Calculated properties

Calculations on MgTeO4 in P21/c with r2SCAN yield an rms vibrational amplitude of O in the a direction at 298 K of 0.073 Å, a b-axis RMS displacement of O at 298 K of 0.079 Å and an O c-axis RMS displacement at 298 K of 0.074 Å.
With r2SCAN, we obtain for Ca3TaN3 (calcium tantalum nitride) in Cmcm an rms vibrational amplitude of Ca in the a direction at 298 K of 0.083 Å, a b-axis RMS displacement of Ca at 298 K of 0.089 Å, a Ca c-axis RMS displacement at 298 K of 0.082 Å, an rms vibrational amplitude of Ta in the a direction at 298 K of 0.065 Å, a b-axis RMS displacement of Ta at 298 K of 0.064 Å and a Ta c-axis RMS displacement at 298 K of 0.066 Å.
With r2SCAN, we obtain for SrInAsO in P63mc an O c-axis RMS displacement at 298 K of 0.099 Å and a root-mean-square displacement of oxygen perpendicular to the c axis at 298 K of 0.107 Å.
With r2SCAN+rVV10, we obtain for Mn2GeSe4 in I-42m a Mn c-axis RMS displacement at 298 K of 0.131 Å, a root-mean-square displacement of manganese perpendicular to the c axis at 298 K of 0.132 Å, a Ge c-axis RMS displacement at 298 K of 0.107 Å, a root-mean-square displacement of germanium perpendicular to the c axis at 298 K of 0.121 Å, a Se c-axis RMS displacement at 298 K of 0.133 Å and a root-mean-square displacement of selenium perpendicular to the c axis at 298 K of 0.124 Å.
Calculations on ordered Ba1.5Sr1.5BiN in P63/mmc with r2SCAN+rVV10 yield a Ba c-axis RMS displacement at 298 K of 0.124 Å, a root-mean-square displacement of barium perpendicular to the c axis at 298 K of 0.106 Å, a Sr c-axis RMS displacement at 298 K of 0.133 Å, a root-mean-square displacement of strontium perpendicular to the c axis at 298 K of 0.139 Å, a Bi c-axis RMS displacement at 298 K of 0.115 Å and a root-mean-square displacement of bismuth perpendicular to the c axis at 298 K of 0.106 Å.
Calculations on BaDyCuTe3 (barium dysprosium copper telluride) in Cmcm with r2SCAN+rVV10 yield an rms vibrational amplitude of Ba in the a direction at 298 K of 0.096 Å, a b-axis RMS displacement of Ba at 298 K of 0.120 Å, a Ba c-axis RMS displacement at 298 K of 0.141 Å, an rms vibrational amplitude of Dy in the a direction at 298 K of 0.099 Å, a b-axis RMS displacement of Dy at 298 K of 0.108 Å and a Dy c-axis RMS displacement at 298 K of 0.102 Å.
With r2SCAN+rVV10, we obtain for Ag2Bi2Al2S3Cl8 in P-62c a S c-axis RMS displacement at 298 K of 0.155 Å, a root-mean-square displacement of sulfur perpendicular to the c axis at 298 K of 0.133 Å, a Cl c-axis RMS displacement at 298 K of 0.180 Å and a root-mean-square displacement of chlorine perpendicular to the c axis at 298 K of 0.196 Å.
Calculations on Li3CrO4 (lithium chromate(V)) in P212121 with r2SCAN+U yield an rms vibrational amplitude of Li in the a direction at 298 K of 0.125 Å, a b-axis RMS displacement of Li at 298 K of 0.110 Å, a Li c-axis RMS displacement at 298 K of 0.111 Å, an rms vibrational amplitude of Cr in the a direction at 298 K of 0.079 Å, a b-axis RMS displacement of Cr at 298 K of 0.078 Å and a Cr c-axis RMS displacement at 298 K of 0.079 Å.
With r2SCAN+rVV10, we obtain for YMgScSe4 (yttrium magnesium scandium selenide) in Imma an rms vibrational amplitude of Sc in the a direction at 298 K of 0.098 Å, a b-axis RMS displacement of Sc at 298 K of 0.108 Å, a Sc c-axis RMS displacement at 298 K of 0.101 Å, an rms vibrational amplitude of Se in the a direction at 298 K of 0.099 Å, a b-axis RMS displacement of Se at 298 K of 0.104 Å and a Se c-axis RMS displacement at 298 K of 0.101 Å.
With r2SCAN, we obtain for SrCa2S3 (strontium calcium sulfide) in P-3m1 a Sr c-axis RMS displacement at 298 K of 0.089 Å, a root-mean-square displacement of strontium perpendicular to the c axis at 298 K of 0.087 Å, a Ca c-axis RMS displacement at 298 K of 0.090 Å, a root-mean-square displacement of calcium perpendicular to the c axis at 298 K of 0.092 Å, a S c-axis RMS displacement at 298 K of 0.088 Å and a root-mean-square displacement of sulfur perpendicular to the c axis at 298 K of 0.089 Å.
Calculations on NbS2Br2 in P-1 with r2SCAN+rVV10 yield an rms vibrational amplitude of Br in the a direction at 298 K of 0.110 Å, a b-axis RMS displacement of Br at 298 K of 0.109 Å and a Br c-axis RMS displacement at 298 K of 0.124 Å.
Calculations on intermetallic TaW in Imma with r2SCAN yield an rms vibrational amplitude of Ta in the a direction at 298 K of 0.055 Å, a b-axis RMS displacement of Ta at 298 K of 0.054 Å, a Ta c-axis RMS displacement at 298 K of 0.052 Å, an rms vibrational amplitude of W in the a direction at 298 K of 0.052 Å, a b-axis RMS displacement of W at 298 K of 0.052 Å and a W c-axis RMS displacement at 298 K of 0.052 Å.
With r2SCAN, we obtain for Ba2MgB6O12 in R-3 an O c-axis RMS displacement at 298 K of 0.136 Å and a root-mean-square displacement of oxygen perpendicular to the c axis at 298 K of 0.081 Å.
With r2SCAN, we obtain for Li5ReN4 (lithium rhenium nitride) in Pmmn an rms vibrational amplitude of Li in the a direction at 298 K of 0.113 Å, a b-axis RMS displacement of Li at 298 K of 0.106 Å, a Li c-axis RMS displacement at 298 K of 0.106 Å, an rms vibrational amplitude of Re in the a direction at 298 K of 0.062 Å, a b-axis RMS displacement of Re at 298 K of 0.060 Å and a Re c-axis RMS displacement at 298 K of 0.062 Å.
Calculations on CsTiF4 (cesium titanium fluoride) in P4/nmm with r2SCAN+U yield a Cs c-axis RMS displacement at 298 K of 0.161 Å, a root-mean-square displacement of cesium perpendicular to the c axis at 298 K of 0.136 Å, a Ti c-axis RMS displacement at 298 K of 0.095 Å, a root-mean-square displacement of titanium perpendicular to the c axis at 298 K of 0.083 Å, a F c-axis RMS displacement at 298 K of 0.140 Å and a root-mean-square displacement of fluorine perpendicular to the c axis at 298 K of 0.149 Å.
With r2SCAN, we obtain for AgCrTeF2 in P4/mmm an Ag c-axis RMS displacement at 298 K of 0.228 Å, a root-mean-square displacement of silver perpendicular to the c axis at 298 K of 0.104 Å, a Cr c-axis RMS displacement at 298 K of 0.100 Å, a root-mean-square displacement of chromium perpendicular to the c axis at 298 K of 0.068 Å, a Te c-axis RMS displacement at 298 K of 0.116 Å and a root-mean-square displacement of tellurium perpendicular to the c axis at 298 K of 0.105 Å.
Calculations on Cu3Mg2SbO6 in R-3c with r2SCAN yield an O c-axis RMS displacement at 298 K of 0.067 Å and a root-mean-square displacement of oxygen perpendicular to the c axis at 298 K of 0.077 Å.
Calculations on ordered CdTe0.5Se0.25S0.25 in I-42m with r2SCAN+rVV10 yield a S c-axis RMS displacement at 298 K of 0.130 Å and a root-mean-square displacement of sulfur perpendicular to the c axis at 298 K of 0.126 Å.
Calculations on Na2Ti3Cl8 (sodium titanium chloride) in C2/m with r2SCAN+U yield an rms vibrational amplitude of Cl in the a direction at 298 K of 0.135 Å, a b-axis RMS displacement of Cl at 298 K of 0.138 Å and a Cl c-axis RMS displacement at 298 K of 0.136 Å.
Calculations on CaYAgTe2Se in Cmcm with r2SCAN+rVV10 yield an rms vibrational amplitude of Se in the a direction at 298 K of 0.099 Å, a b-axis RMS displacement of Se at 298 K of 0.104 Å and a Se c-axis RMS displacement at 298 K of 0.100 Å.
Calculations on UO2Cl2 (uranyl dichloride) in Pnma with r2SCAN yield an rms vibrational amplitude of U in the a direction at 298 K of 0.109 Å, a b-axis RMS displacement of U at 298 K of 0.086 Å, a U c-axis RMS displacement at 298 K of 0.097 Å, an rms vibrational amplitude of O in the a direction at 298 K of 0.139 Å, a b-axis RMS displacement of O at 298 K of 0.139 Å and an O c-axis RMS displacement at 298 K of 0.135 Å.
With r2SCAN, we obtain for BaSrLaBiO6 in Pc an rms vibrational amplitude of O in the a direction at 298 K of 0.105 Å, a b-axis RMS displacement of O at 298 K of 0.103 Å and an O c-axis RMS displacement at 298 K of 0.105 Å.
With r2SCAN+rVV10, we obtain for BaCaZnP2 in Cmc21 an rms vibrational amplitude of Zn in the a direction at 298 K of 0.089 Å, a b-axis RMS displacement of Zn at 298 K of 0.097 Å, a Zn c-axis RMS displacement at 298 K of 0.119 Å, an rms vibrational amplitude of P in the a direction at 298 K of 0.081 Å, a b-axis RMS displacement of P at 298 K of 0.087 Å and a P c-axis RMS displacement at 298 K of 0.099 Å.
With r2SCAN, we obtain for ScIn3S6 (scandium indium sulfide) in R3 a Sc c-axis RMS displacement at 298 K of 0.101 Å, a root-mean-square displacement of scandium perpendicular to the c axis at 298 K of 0.094 Å, an In c-axis RMS displacement at 298 K of 0.109 Å, a root-mean-square displacement of indium perpendicular to the c axis at 298 K of 0.097 Å, a S c-axis RMS displacement at 298 K of 0.103 Å and a root-mean-square displacement of sulfur perpendicular to the c axis at 298 K of 0.093 Å.
Calculations on SrLaCuTe2Se in Cmcm with r2SCAN+rVV10 yield an rms vibrational amplitude of Se in the a direction at 298 K of 0.099 Å, a b-axis RMS displacement of Se at 298 K of 0.100 Å and a Se c-axis RMS displacement at 298 K of 0.089 Å.
With r2SCAN, we obtain for KPO2NH in R-3 a K c-axis RMS displacement at 298 K of 0.126 Å, a root-mean-square displacement of potassium perpendicular to the c axis at 298 K of 0.132 Å, a P c-axis RMS displacement at 298 K of 0.100 Å, a root-mean-square displacement of phosphorus perpendicular to the c axis at 298 K of 0.094 Å, an O c-axis RMS displacement at 298 K of 0.123 Å and a root-mean-square displacement of oxygen perpendicular to the c axis at 298 K of 0.128 Å.
Calculations on Ba2Ta6O15(SeO3)2 in C2/m with r2SCAN yield an rms vibrational amplitude of Ba in the a direction at 298 K of 0.084 Å, a b-axis RMS displacement of Ba at 298 K of 0.086 Å, a Ba c-axis RMS displacement at 298 K of 0.103 Å, an rms vibrational amplitude of Ta in the a direction at 298 K of 0.058 Å, a b-axis RMS displacement of Ta at 298 K of 0.061 Å and a Ta c-axis RMS displacement at 298 K of 0.060 Å.
With r2SCAN, we obtain for huntite-type neodymium aluminium borate an O c-axis RMS displacement at 298 K of 0.081 Å and a root-mean-square displacement of oxygen perpendicular to the c axis at 298 K of 0.068 Å.
Calculations on YAl2N3 (yttrium aluminum nitride) in Cmc21 with r2SCAN yield an rms vibrational amplitude of Y in the a direction at 298 K of 0.067 Å, a b-axis RMS displacement of Y at 298 K of 0.073 Å, an Y c-axis RMS displacement at 298 K of 0.071 Å, an rms vibrational amplitude of Al in the a direction at 298 K of 0.062 Å, a b-axis RMS displacement of Al at 298 K of 0.060 Å and an Al c-axis RMS displacement at 298 K of 0.060 Å.
With r2SCAN+U, we obtain for WMoF6 in R-3 a W c-axis RMS displacement at 298 K of 0.078 Å, a root-mean-square displacement of tungsten perpendicular to the c axis at 298 K of 0.087 Å, a Mo c-axis RMS displacement at 298 K of 0.079 Å, a root-mean-square displacement of molybdenum perpendicular to the c axis at 298 K of 0.088 Å, a F c-axis RMS displacement at 298 K of 0.131 Å and a root-mean-square displacement of fluorine perpendicular to the c axis at 298 K of 0.123 Å.
With r2SCAN, we obtain for Zr3ZnN (zirconium zinc nitride) in Cmcm an rms vibrational amplitude of Zr in the a direction at 298 K of 0.063 Å, a b-axis RMS displacement of Zr at 298 K of 0.067 Å, a Zr c-axis RMS displacement at 298 K of 0.064 Å, an rms vibrational amplitude of Zn in the a direction at 298 K of 0.093 Å, a b-axis RMS displacement of Zn at 298 K of 0.078 Å and a Zn c-axis RMS displacement at 298 K of 0.076 Å.
With r2SCAN+rVV10, we obtain for Cd3TeSe2 in Fdd2 an rms vibrational amplitude of Cd in the a direction at 298 K of 0.157 Å, a b-axis RMS displacement of Cd at 298 K of 0.152 Å, a Cd c-axis RMS displacement at 298 K of 0.153 Å, an rms vibrational amplitude of Te in the a direction at 298 K of 0.139 Å, a b-axis RMS displacement of Te at 298 K of 0.134 Å and a Te c-axis RMS displacement at 298 K of 0.135 Å.